Computed values

AgH4InO4 in P2/m by PBE+D3(BJ) => mean bond length between the In site and its 6 nearest neighbours 2.194 Å
In2Sb2S3Te3 in Cm by PBEsol => mean bond length between the In site and its 6 nearest neighbours 2.915 Å